(010) Zn3HgS4 surface (space group Pmn21, No. 31), outermost layer HgZnS, subsurface S by r2SCAN meta-GGA → isotropic surface stress f (tensile positive) 0.1 N/m
Y4Ti3GeO14 (space group R-3m), Mg on Y's site, site 3a at 0 0 0, in the growth that favours it most by r2SCAN with HSE06 band edges → defect formation enthalpy with the Fermi energy at midgap 0.21 eV
LuSeO3F (space group P21/m, No. 11), F-on-O antisite (FO), 2e site (0.08, 0.25, 0.47) by r2SCAN with HSE06 band edges → full width at half maximum of the emission band at 300 K for electron capture at charge +1 0.92 eV
(010) Al2PtSr surface (space group Cmcm, No. 63), outermost layer Sr, subsurface 2 Al by r2SCAN meta-GGA → shift of the outer Sr atoms toward the vacuum, relative to the slab midplane -0.18 Å
(210) FeB-type titanium monosilicide surface, outermost layer Si, subsurface Ti by r2SCAN meta-GGA → surface formation energy 1.59 J m-2
α-hexaboron monoxide, F replacing O (FO) by r2SCAN with HSE06 band edges → unpaired electron count at charge +1 0.00, unpaired electron count at charge 0 1, unpaired electron count at charge -1 0.00
2H ε-gallium(II) selenide, H interstitial (H_i) by r2SCAN+rVV10 with HSE06 band edges → E_ZPL (hole capture, initial charge 0) 1.07 eV, Franck-Condon shift dFC for capture of a hole by a center of charge 0 1.49 eV
Bi0.875Gd0.125VO4 (space group I41/amd, No. 141), configurationally random alloy by HSE06 hybrid DFT → calculated Eg 3.89 eV